Relaxed structures from a DFT study of interstitial Be at the P core of the 90° Shockley partial in InP (F-43m)

They can include metastable forms and reference structures, such as a clean host or a free molecule. Learned potentials proposed many of the starting structures, and made any amorphous part.

The defect in the dipole's cell (BeIn288P288, charge +2), relaxed in r2SCAN:
577
Lattice="20.4103 -20.5032 0.021 22.9027 20.5032 -0.0398 0 0 16.707" pbc="T T T"
P 11.416 -10.661 0.022
P 21.108 -7.276 0
P 28.307 -7.233 -0.002
In 8.949 -6.36 0.016
In 30.726 -6.442 0.024
P 30.803 -3.87 -0.001
P 37.698 -3.932 0.001
P 8.849 -3.807 0.014
In 3.967 -2.975 0.006
In 1.113 0.427 0.002
In 8.183 0.41 0.033
P 36.886 2.937 -0.009
P 22.059 2.995 -0.012
In 17.369 3.903 -0.009
P 17.442 6.444 0.003
P 24.597 6.438 -0.012
P 31.889 6.371 0.041
In 19.829 7.285 -0.007
In 27.021 7.28 -0.004
In 34.317 7.263 -0.007
P 12.653 9.791 -0.016
P 19.844 9.833 0.002
P 27.054 9.834 -0.006
In 15.048 10.622 0.031
In 22.239 10.694 -0.012
In 29.474 10.694 0.007
P 22.187 13.25 -0.016
P 29.44 13.252 -0.015
In 17.401 14.023 -0.004
In 24.591 14.107 -0.021
In 19.647 17.491 -0.031
P 26.7 -0.503 0.085
P 3.536 -0.438 0.066
In 31.899 3.8 0.113
P 15.013 13.173 0.086
In 14.533 0.596 0.192
In 33.216 -3.081 0.282
P 33.954 -0.611 0.901
In 12.045 0.599 1.466
P 36.023 -0.627 1.745
P 12.744 -3.715 1.928
In 12.666 -6.292 2.03
Be 26.997 -1.525 2.041
P 30.103 -0.481 2.004
In 40.857 0.449 2.039
In 25.192 0.615 1.998
P 11.424 3.045 2.012
In 6.756 3.898 2.031
In 13.786 3.943 2.046
In 9.064 7.283 2.028
In 23.23 17.512 2.049
P 22.846 20.058 2.046
P 17.63 -17.506 2.089
In 20.042 -16.647 2.094
P 19.915 -14.092 2.092
P 27.083 -14.054 2.066
In 15.038 -13.261 2.098
In 22.322 -13.242 2.09
P 15.032 -10.683 2.093
P 22.283 -10.679 2.087
P 29.451 -10.669 2.076
In 31.868 -9.909 2.088
In 10.217 -9.754 2.116
In 17.458 -9.826 2.094
In 24.683 -9.829 2.088
P 31.857 -7.365 2.092
P 17.503 -7.257 2.099
P 10.227 -7.171 2.102
P 24.697 -7.247 2.085
In 27.102 -6.479 2.079
In 19.923 -6.412 2.092
P 5.223 -3.812 2.106
P 20.073 -3.845 2.097
P 27.213 -3.697 2.067
In 36.53 -3.141 2.106
In 22.482 -2.972 2.08
In 29.731 -3.026 2.098
In 7.645 -2.909 2.14
In 15.263 -2.926 2.058
P 15.892 -0.441 2.116
P 22.869 -0.422 2.059
In 4.785 0.433 2.131
In 18.255 0.432 2.106
P 4.394 2.981 2.07
P 18.499 2.984 2.082
P 25.701 3.075 2.061
In 35.572 3.734 2.08
In 20.881 3.865 2.083
In 28.188 3.851 2.067
P 35.513 6.326 2.069
P 21.003 6.414 2.086
P 28.245 6.407 2.079
P 13.842 6.477 2.081
In 16.246 7.262 2.093
In 23.398 7.289 2.085
In 30.684 7.255 2.133
P 16.249 9.808 2.115
P 23.438 9.842 2.083
P 30.707 9.83 2.096
In 18.64 10.661 2.094
In 25.848 10.704 2.082
P 18.591 13.213 2.095
P 25.814 13.262 2.072
In 20.978 14.084 2.076
In 28.229 14.133 2.077
P 20.842 16.64 2.058
In 34.242 -6.544 2.222
P 7.238 -0.371 2.252
P 33.056 2.899 2.255
P 34.174 -4.002 2.408
In 32.419 0.434 2.671
P 12.315 -0.415 3.855
P 26.503 -0.513 3.961
In 37.103 0.431 3.997
In 28.897 0.484 4.033
In 11.636 -2.88 4.088
P 39.573 -0.44 4.057
P 14.92 2.974 4.12
P 7.876 3.111 4.141
In 39.301 3.841 4.131
In 10.265 3.944 4.111
P 10.257 6.489 4.117
P 24.44 16.649 4.142
In 19.647 17.523 4.135
P 21.232 -17.517 4.181
In 23.632 -16.66 4.183
P 16.277 -14.104 4.18
P 23.508 -14.103 4.179
In 18.699 -13.251 4.179
In 25.902 -13.252 4.171
P 11.42 -10.672 4.195
P 18.668 -10.691 4.177
P 25.853 -10.69 4.174
In 28.247 -9.868 4.162
In 13.833 -9.762 4.173
In 21.079 -9.847 4.178
P 21.114 -7.284 4.176
P 28.25 -7.299 4.175
P 13.853 -7.179 4.152
In 30.68 -6.604 4.184
In 16.299 -6.365 4.184
In 23.51 -6.441 4.189
In 9.029 -6.23 4.194
P 30.647 -4.074 4.181
P 23.619 -3.875 4.172
P 37.71 -3.906 4.208
P 16.415 -3.801 4.19
P 9.063 -3.626 4.199
In 3.941 -2.987 4.184
In 18.87 -2.966 4.181
P 3.541 -0.445 4.174
P 19.332 -0.434 4.239
In 1.139 0.434 4.151
In 14.707 0.403 4.196
In 21.736 0.456 4.194
P 22.075 2.994 4.166
P 29.373 2.984 4.18
P 36.859 2.972 4.152
In 17.304 3.833 4.165
In 24.476 3.889 4.173
P 17.408 6.39 4.181
P 24.615 6.435 4.17
P 31.885 6.366 4.245
In 34.32 7.249 4.164
In 12.656 7.286 4.169
In 19.799 7.252 4.176
In 27.037 7.293 4.168
P 12.646 9.828 4.175
P 19.83 9.805 4.179
P 27.082 9.855 4.165
In 15.057 10.61 4.212
In 22.225 10.677 4.174
In 29.504 10.742 4.176
P 22.178 13.233 4.165
P 29.509 13.319 4.159
In 17.404 14.041 4.19
In 24.579 14.096 4.158
In 26.008 -3.103 4.288
In 31.886 3.796 4.338
P 15.034 13.151 4.266
In 8.359 0.592 4.379
In 32.947 -3.123 4.486
P 32.267 -0.632 5.135
In 10.842 0.595 5.653
P 30.183 -0.622 5.948
P 36.127 -0.502 6.136
In 40.827 0.432 6.148
P 22.954 -0.457 6.236
P 11.431 3.044 6.174
P 25.708 2.968 6.222
In 13.82 3.859 6.224
P 13.836 6.416 6.239
In 9.064 7.281 6.216
P 25.804 13.243 6.244
In 28.218 14.11 6.241
P 20.838 16.649 6.227
In 23.227 17.522 6.228
P 22.854 20.072 6.193
P 17.605 -17.519 6.263
In 20.024 -16.663 6.267
P 19.901 -14.105 6.27
P 27.082 -14.061 6.273
In 22.31 -13.259 6.269
In 15.077 -13.219 6.269
P 15.049 -10.654 6.257
P 22.271 -10.696 6.268
P 29.447 -10.666 6.254
In 31.857 -9.881 6.287
In 10.218 -9.759 6.282
In 17.474 -9.817 6.265
In 24.668 -9.846 6.264
P 17.516 -7.257 6.257
P 24.697 -7.284 6.27
P 31.848 -7.336 6.3
P 10.227 -7.175 6.279
In 27.098 -6.481 6.285
In 19.934 -6.414 6.268
In 12.665 -6.295 6.264
P 20.078 -3.855 6.257
P 27.218 -3.917 6.314
P 5.203 -3.842 6.263
P 12.734 -3.712 6.269
In 29.604 -3.113 6.251
In 22.486 -2.992 6.281
In 36.516 -3.05 6.278
In 7.612 -2.916 6.265
In 15.234 -2.909 6.303
P 6.994 -0.429 6.314
In 4.626 0.426 6.297
In 18.103 0.436 6.32
In 25.341 0.438 6.252
P 4.384 2.985 6.257
P 18.479 2.977 6.258
In 20.877 3.847 6.257
In 6.757 3.889 6.256
In 28.14 3.869 6.25
In 35.653 3.852 6.28
P 20.999 6.401 6.261
P 28.234 6.42 6.262
P 35.56 6.409 6.255
In 16.23 7.244 6.272
In 23.399 7.272 6.262
In 30.669 7.277 6.31
P 16.245 9.793 6.299
P 23.436 9.827 6.26
P 30.701 9.845 6.271
In 18.638 10.645 6.268
In 25.846 10.687 6.254
P 18.598 13.196 6.269
In 20.978 14.091 6.251
In 34.245 -6.533 6.367
P 15.65 -0.374 6.421
P 33.228 2.946 6.437
P 34.195 -3.987 6.486
In 33.861 0.476 6.833
P 10.575 -0.429 8.029
P 26.657 -0.448 8.244
In 37.369 0.404 8.171
In 29.143 0.452 8.198
In 25.893 -13.209 8.347
In 28.275 -9.833 8.349
P 13.887 -7.227 8.328
P 16.473 -3.841 8.347
In 11.265 -2.897 8.26
P 19.376 -0.456 8.34
P 39.75 -0.456 8.28
In 21.777 0.439 8.33
P 36.883 2.935 8.346
P 7.933 2.986 8.322
P 22.078 2.98 8.338
P 29.4 2.985 8.311
P 15.001 3.108 8.336
In 24.496 3.839 8.332
In 10.291 3.898 8.273
In 39.3 3.854 8.324
P 10.252 6.449 8.297
P 24.61 6.393 8.34
In 12.655 7.248 8.325
In 34.314 7.261 8.347
P 12.648 9.793 8.338
P 27.054 9.826 8.348
P 22.188 13.245 8.342
P 29.439 13.25 8.339
In 24.591 14.105 8.333
P 24.458 16.66 8.315
In 19.645 17.492 8.322
P 21.22 -17.523 8.357
In 23.617 -16.662 8.361
P 16.28 -14.091 8.361
P 23.51 -14.101 8.357
In 18.701 -13.241 8.361
P 11.415 -10.662 8.376
P 18.669 -10.679 8.358
P 25.871 -10.656 8.351
In 13.841 -9.796 8.353
In 21.082 -9.832 8.357
P 21.125 -7.268 8.357
P 28.308 -7.272 8.362
In 8.948 -6.36 8.37
In 16.323 -6.395 8.352
In 23.529 -6.414 8.36
In 30.707 -6.435 8.377
P 30.789 -3.863 8.368
P 37.696 -3.931 8.355
P 8.849 -3.807 8.368
P 23.682 -3.847 8.352
In 3.966 -2.977 8.36
In 18.909 -2.986 8.355
In 26.079 -2.968 8.368
P 3.535 -0.44 8.419
In 1.112 0.426 8.356
In 8.184 0.41 8.387
In 17.373 3.902 8.353
P 17.442 6.444 8.36
P 31.887 6.368 8.394
In 19.831 7.282 8.354
In 27.021 7.271 8.354
P 19.845 9.83 8.36
In 15.044 10.624 8.385
In 22.24 10.689 8.351
In 29.473 10.691 8.362
P 15.009 13.174 8.441
In 17.397 14.024 8.35
In 31.881 3.796 8.469
In 33.197 -3.083 8.641
In 14.54 0.597 8.555
P 33.938 -0.614 9.258
In 12.047 0.601 9.821
P 36.01 -0.627 10.099
P 12.747 -3.714 10.281
P 17.627 -17.508 10.442
In 20.039 -16.65 10.447
P 19.912 -14.096 10.446
P 27.082 -14.06 10.419
In 22.318 -13.248 10.444
P 15.032 -10.685 10.447
P 22.281 -10.688 10.441
P 29.451 -10.683 10.43
In 31.86 -9.903 10.441
In 17.458 -9.826 10.448
In 24.678 -9.834 10.441
P 31.847 -7.36 10.445
P 24.715 -7.273 10.439
In 19.928 -6.411 10.445
In 27.112 -6.435 10.438
In 12.666 -6.291 10.383
P 27.232 -3.871 10.43
In 22.502 -2.977 10.434
In 29.626 -3.035 10.449
In 15.266 -2.923 10.411
P 30.053 -0.495 10.362
P 22.958 -0.44 10.412
In 25.388 0.442 10.356
In 40.854 0.448 10.392
P 4.393 2.977 10.423
P 11.423 3.047 10.365
P 18.513 2.979 10.436
P 25.722 2.979 10.417
In 35.559 3.728 10.433
In 20.902 3.848 10.436
In 28.171 3.837 10.426
In 6.755 3.894 10.384
In 13.784 3.945 10.399
P 35.51 6.322 10.422
P 21.011 6.401 10.439
P 28.247 6.396 10.435
P 13.839 6.479 10.434
In 9.064 7.275 10.382
In 16.243 7.264 10.446
In 23.414 7.256 10.438
P 23.444 9.817 10.436
In 18.636 10.661 10.447
In 25.848 10.697 10.436
P 18.588 13.213 10.448
P 25.813 13.256 10.426
In 20.975 14.084 10.43
In 28.228 14.13 10.431
P 20.841 16.639 10.411
In 23.229 17.51 10.402
P 22.844 20.056 10.399
In 15.034 -13.263 10.451
In 10.216 -9.755 10.469
P 17.507 -7.259 10.453
P 10.228 -7.171 10.456
P 5.222 -3.815 10.46
P 20.086 -3.848 10.45
In 36.524 -3.139 10.457
In 7.644 -2.91 10.494
P 15.913 -0.439 10.469
In 4.785 0.43 10.484
In 18.285 0.425 10.459
In 30.682 7.251 10.486
P 16.246 9.809 10.469
P 30.706 9.827 10.45
In 34.231 -6.543 10.575
P 7.238 -0.372 10.605
P 33.041 2.89 10.605
P 34.172 -4.002 10.76
In 32.363 0.427 11.003
P 12.318 -0.415 12.207
In 37.099 0.43 12.347
In 11.637 -2.879 12.44
P 39.571 -0.439 12.409
In 28.838 0.45 12.385
P 21.23 -17.52 12.533
In 23.63 -16.664 12.536
P 16.277 -14.104 12.533
P 23.506 -14.108 12.532
In 18.698 -13.25 12.532
In 25.9 -13.259 12.524
P 11.419 -10.674 12.548
P 18.671 -10.689 12.53
P 25.852 -10.703 12.526
In 28.249 -9.885 12.52
In 13.832 -9.763 12.525
In 21.083 -9.841 12.528
P 21.128 -7.278 12.526
P 28.254 -7.338 12.521
P 13.853 -7.18 12.504
In 30.666 -6.597 12.539
In 16.299 -6.364 12.534
In 23.527 -6.417 12.518
In 9.028 -6.231 12.547
P 30.648 -4.069 12.518
P 23.676 -3.856 12.518
P 16.418 -3.8 12.541
In 3.94 -2.988 12.538
In 18.875 -2.965 12.524
In 26.072 -2.994 12.492
P 26.46 -0.451 12.52
P 3.54 -0.446 12.528
In 1.138 0.432 12.503
In 14.712 0.404 12.541
In 21.795 0.435 12.528
P 14.922 2.975 12.47
P 22.093 2.979 12.523
P 29.366 2.957 12.536
P 36.856 2.972 12.502
P 7.876 3.11 12.495
In 17.307 3.832 12.511
In 24.512 3.831 12.517
In 39.298 3.841 12.484
In 10.265 3.943 12.466
P 17.408 6.389 12.531
P 24.627 6.393 12.527
P 10.255 6.488 12.476
In 19.801 7.248 12.521
In 34.317 7.245 12.517
In 12.653 7.288 12.522
In 27.037 7.284 12.519
P 12.642 9.83 12.527
P 19.83 9.802 12.528
P 27.081 9.848 12.519
In 22.225 10.673 12.518
In 29.503 10.739 12.529
P 22.178 13.229 12.514
P 29.508 13.317 12.513
In 17.4 14.042 12.542
In 24.579 14.094 12.51
P 24.439 16.647 12.495
In 19.646 17.524 12.487
P 37.708 -3.905 12.558
P 9.063 -3.627 12.552
P 19.37 -0.438 12.591
P 31.883 6.359 12.598
In 15.053 10.612 12.565
P 15.03 13.153 12.617
In 8.36 0.59 12.732
In 31.867 3.787 12.686
In 32.94 -3.125 12.835
P 32.269 -0.629 13.482
In 10.844 0.593 14.005
P 30.185 -0.632 14.287
P 36.134 -0.501 14.492
In 40.828 0.433 14.499
P 11.431 3.043 14.528
P 22.855 20.072 14.546
P 17.605 -17.519 14.615
In 20.024 -16.664 14.62
P 19.901 -14.105 14.623
P 27.082 -14.061 14.628
In 22.31 -13.259 14.62
In 15.077 -13.219 14.621
P 15.048 -10.654 14.609
P 22.271 -10.697 14.62
P 29.448 -10.667 14.619
In 31.858 -9.883 14.642
In 10.217 -9.759 14.635
In 17.473 -9.818 14.616
In 24.668 -9.847 14.608
P 17.514 -7.258 14.608
P 24.696 -7.285 14.609
P 31.85 -7.337 14.65
P 10.227 -7.175 14.632
In 27.097 -6.482 14.6
In 19.932 -6.415 14.608
In 12.665 -6.295 14.616
P 20.072 -3.857 14.605
P 27.219 -3.919 14.566
P 5.202 -3.842 14.616
P 12.734 -3.712 14.622
In 29.607 -3.122 14.591
In 22.478 -2.993 14.585
In 36.519 -3.049 14.631
In 7.612 -2.916 14.618
P 22.945 -0.459 14.638
In 4.625 0.426 14.65
In 25.33 0.444 14.621
P 4.383 2.985 14.611
P 18.479 2.977 14.606
P 25.709 2.971 14.641
In 20.876 3.846 14.595
In 6.757 3.888 14.611
In 13.819 3.859 14.574
In 28.144 3.867 14.595
In 35.654 3.852 14.631
P 13.836 6.416 14.591
P 20.999 6.401 14.609
P 28.235 6.418 14.618
P 35.56 6.409 14.608
In 16.229 7.244 14.622
In 9.064 7.28 14.577
In 23.398 7.274 14.595
P 16.245 9.794 14.649
P 23.436 9.828 14.605
P 30.701 9.844 14.625
In 18.638 10.646 14.617
In 25.846 10.687 14.604
P 18.598 13.197 14.619
P 25.804 13.244 14.596
In 20.978 14.091 14.6
In 28.218 14.11 14.594
P 20.838 16.65 14.578
In 23.227 17.522 14.58
In 34.246 -6.533 14.721
In 15.234 -2.909 14.651
P 6.994 -0.428 14.666
In 18.101 0.435 14.651
In 30.669 7.276 14.661
P 34.198 -3.986 14.833
P 15.65 -0.374 14.767
P 33.229 2.945 14.784
In 33.867 0.477 15.176
P 10.572 -0.43 16.381
In 37.377 0.406 16.523
In 29.235 0.462 16.527
In 25.994 -3.059 16.553
In 11.265 -2.897 16.613
P 39.757 -0.455 16.633
In 10.292 3.897 16.628
P 21.221 -17.52 16.71
In 23.618 -16.658 16.715
P 16.281 -14.091 16.715
P 23.512 -14.095 16.71
In 18.702 -13.243 16.714
In 25.895 -13.203 16.7
P 18.665 -10.681 16.711
P 25.872 -10.644 16.702
In 13.842 -9.795 16.705
In 21.078 -9.839 16.707
In 28.274 -9.817 16.705
P 13.886 -7.227 16.681
In 16.322 -6.396 16.702
In 23.509 -6.44 16.688
P 23.617 -3.871 16.695
P 16.467 -3.842 16.699
In 18.901 -2.987 16.701
P 19.334 -0.454 16.695
In 21.712 0.459 16.667
P 7.933 2.987 16.676
P 29.409 2.994 16.664
P 14.998 3.107 16.687
In 24.459 3.9 16.674
In 39.303 3.854 16.677
P 10.255 6.448 16.655
In 12.658 7.246 16.679
P 24.458 16.662 16.668
